Mo₂CrSi (P4₂/mmc, #131) by r2SCAN + spin-orbit coupling -> μ_orb of Cr (spins ∥ c) 0.002 Bohr magnetons, chromium orbital moment m_orb for S ∥ a -0.001 Bohr magnetons
NbVSe4 (P-6m2) by r2SCAN + spin-orbit coupling -> μ_orb of V (spins ∥ c) -0.012 Bohr magnetons, niobium orbital moment m_orb for S ∥ a 0.006 Bohr magnetons, vanadium orbital moment m_orb for S ∥ a 0.001 Bohr magnetons
Sc₄ZrCo₅ (P4/mmm, #123) by r2SCAN + spin-orbit coupling -> μ_orb of Zr (spins ∥ c) -0.015 Bohr magnetons, zirconium orbital moment m_orb for S ∥ a -0.013 Bohr magnetons
YTa₂Co₉ (R-3m, #166) by r2SCAN + spin-orbit coupling -> μ_orb of Y (spins ∥ c) -0.033 Bohr magnetons, yttrium orbital moment m_orb for S ∥ a -0.022 Bohr magnetons
In₃CrF₆ (P4/mnc, #128) by r2SCAN + spin-orbit coupling -> μ_orb of Cr (spins ∥ c) -0.025 Bohr magnetons, chromium orbital moment m_orb for S ∥ a -0.025 Bohr magnetons
CaCoAgGe (P4/nmm, #129) by r2SCAN + spin-orbit coupling -> μ_orb of Co (spins ∥ c) 0.028 Bohr magnetons, cobalt orbital moment m_orb for S ∥ a 0.029 Bohr magnetons
Sc3Co8Sn (P3m1) by r2SCAN + spin-orbit coupling -> local orbital moment on Sn with [0.15 −0.15 1] as the spin quantisation axis -0.004 Bohr magnetons
TlMnF₆ (P-1, #2) by r2SCAN + spin-orbit coupling -> local orbital moment on Mn with [0.23 1 0.35] as the spin quantisation axis -0.007 Bohr magnetons
CrCo₄Ga₃ (P4/mmm, #123) by r2SCAN + spin-orbit coupling -> μ_orb of Cr (spins ∥ c) -0.006 Bohr magnetons, chromium orbital moment m_orb for S ∥ a 0.000 Bohr magnetons
VPd9Al2 (P4/mmm) by r2SCAN + spin-orbit coupling -> μ_orb of V (spins ∥ c) 0.013 Bohr magnetons, vanadium orbital moment m_orb for S ∥ a 0.011 Bohr magnetons
Cr₂MnSi (Immm, #71) by r2SCAN + spin-orbit coupling -> μ_orb of Cr (spins ∥ c) -0.003 Bohr magnetons, μ_orb of Mn (spins ∥ c) 0.027 Bohr magnetons, chromium orbital moment m_orb for S ∥ a -0.002 Bohr magnetons
FeCuSb (C2/m, #12) by r2SCAN + spin-orbit coupling -> local orbital moment on Fe with [1 0 −0.31] as the spin quantisation axis 0.090 Bohr magnetons, local orbital moment on Sb with [1 0 −0.31] as the spin quantisation axis 0.003 Bohr magnetons, Fe orbital moment for magnetization along the b axis 0.083 Bohr magnetons, Sb orbital moment for magnetization along the b axis 0.001 Bohr magnetons
FePt4Ag (P4/mmm) by r2SCAN + spin-orbit coupling -> μ_orb of Fe (spins ∥ c) 0.069 Bohr magnetons, iron orbital moment m_orb for S ∥ a 0.071 Bohr magnetons
V₄CrAl (C2/m, #12) by r2SCAN + spin-orbit coupling -> local orbital moment on Cr with [0.13 0 1] as the spin quantisation axis -0.011 Bohr magnetons, Cr orbital moment for magnetization along the b axis -0.011 Bohr magnetons
Fe₄AlGe (Pmc2₁, #26) by r2SCAN + spin-orbit coupling -> Al orbital moment for magnetization along the b axis -0.001 Bohr magnetons, aluminum orbital moment m_orb for S ∥ a -0.002 Bohr magnetons
CrMn2Si6 (C222) by r2SCAN + spin-orbit coupling -> Mn orbital moment for magnetization along the b axis 0.000 Bohr magnetons, manganese orbital moment m_orb for S ∥ a 0.003 Bohr magnetons
Li₄PbMnO₆ (C2, #5) by r2SCAN + spin-orbit coupling -> local orbital moment on Mn with [0.30 0.06 1] as the spin quantisation axis -0.014 Bohr magnetons, local orbital moment on Mn with [0.56 1 −0.20] as the spin quantisation axis -0.014 Bohr magnetons
Y₂BiFeO₇ (Imma, #74) by r2SCAN + spin-orbit coupling -> Fe orbital moment for magnetization along the b axis 0.017 Bohr magnetons, μ_orb of Fe (spins ∥ c) 0.015 Bohr magnetons
V3MnFe (C2/m) by r2SCAN + spin-orbit coupling -> Mn orbital moment for magnetization along the b axis 0.009 Bohr magnetons, Fe orbital moment for magnetization along the b axis 0.036 Bohr magnetons, local orbital moment on Mn with [0.01 0 1] as the spin quantisation axis 0.009 Bohr magnetons, local orbital moment on Fe with [0.01 0 1] as the spin quantisation axis 0.037 Bohr magnetons
CaNiAs (P6₃/mmc, #194) by r2SCAN + spin-orbit coupling -> μ_orb of As (spins ∥ c) 0.000 Bohr magnetons, arsenic orbital moment m_orb for S ∥ a 0.003 Bohr magnetons
MgVB₄ (P6/mmm, #191) by r2SCAN + spin-orbit coupling -> vanadium orbital moment m_orb for S ∥ a -0.016 Bohr magnetons
CrPd₄CuGa₂ (P4/mmm, #123) by r2SCAN + spin-orbit coupling -> μ_orb of Cr (spins ∥ c) -0.003 Bohr magnetons, chromium orbital moment m_orb for S ∥ a -0.009 Bohr magnetons
YCo2NiGa4 (R-3m) by r2SCAN + spin-orbit coupling -> local orbital moment on Y with [0.50 1 0.06] as the spin quantisation axis -0.004 Bohr magnetons, local orbital moment on Co with [0.50 1 0.06] as the spin quantisation axis 0.066 Bohr magnetons
NiVSe₄ (Cm, #8) by r2SCAN + spin-orbit coupling -> local orbital moment on Ni with [0.31 0 1] as the spin quantisation axis 0.022 Bohr magnetons, local orbital moment on V with [0.31 0 1] as the spin quantisation axis -0.026 Bohr magnetons, Ni orbital moment for magnetization along the b axis 0.015 Bohr magnetons
MoFe₄ (I4/mmm, #139) by r2SCAN + spin-orbit coupling -> μ_orb of Mo (spins ∥ c) 0.005 Bohr magnetons, molybdenum orbital moment m_orb for S ∥ a 0.001 Bohr magnetons
NbNiPd₆ (Fmmm, #69) by r2SCAN + spin-orbit coupling -> niobium orbital moment m_orb for S ∥ a -0.001 Bohr magnetons, nickel orbital moment m_orb for S ∥ a 0.050 Bohr magnetons, μ_orb of Nb (spins ∥ c) -0.003 Bohr magnetons, μ_orb of Ni (spins ∥ c) 0.042 Bohr magnetons
NbCoRu (P6₃/mmc, #194) by r2SCAN + spin-orbit coupling -> μ_orb of Co (spins ∥ c) 0.010 Bohr magnetons
Sr₂MnBr₆ (P2₁/c, #14) by r2SCAN + spin-orbit coupling -> local orbital moment on Mn with [1 0 0.12] as the spin quantisation axis 0.014 Bohr magnetons, Mn orbital moment for magnetization along the b axis 0.014 Bohr magnetons
NbMn2Al5 (I4/mmm) by r2SCAN + spin-orbit coupling -> μ_orb of Mn (spins ∥ c) 0.022 Bohr magnetons, manganese orbital moment m_orb for S ∥ a 0.021 Bohr magnetons
Na₂MnF₄ (Pbam, #55) by r2SCAN + spin-orbit coupling -> μ_orb of Mn (spins ∥ c) 0.002 Bohr magnetons, manganese orbital moment m_orb for S ∥ a 0.002 Bohr magnetons
TiVSn₄ (I4/mcm, #140) by r2SCAN + spin-orbit coupling -> μ_orb of Ti (spins ∥ c) -0.039 Bohr magnetons
Ca2Mn(BO3)2 (P-1) by r2SCAN + spin-orbit coupling -> local orbital moment on Mn with [−0.15 0.46 1] as the spin quantisation axis 0.002 Bohr magnetons, local orbital moment on Mn with [0.91 1 0.26] as the spin quantisation axis 0.002 Bohr magnetons